{"compound": "B₅N₄P", "space_group": "I4̄m2", "system": "C on the N site (site 2 of 2), 25% C", "method": "HSE06", "theoretical gap between filled and empty levels [eV]": 0.000}